Simulation summary

When NaCo4Se4 (No. 25) (double counting: fixed, kelvin: 600) is calculated with PBEsol+DMFT at 600 K with a fixed double counting, paramagnetic, the DMFT bandgap E_g in the PM phase is 0.0 eV, the DMFT mass renormalization is 2.3, the electronic specific heat coefficient γ per formula unit from dynamical mean-field theory is 97.6 mJ/(mol K²), the largest long-time local moment (z component, paramagnetic DMFT) is 1.1 Bohr magnetons and the maximum root-mean-square z component of the instantaneous local moment in DMFT is 1.75 Bohr magnetons.